Simulation summary

Crystal & Space group & measured & Theory & Theoretical energy gap [eV] \\
\hline
AgI & #160 & AgI (cubic): band gap 2.8 eV & r2SCAN+D4 & 1.40 \\
TiOF & #123 & - & r2SCAN & 0.00 \\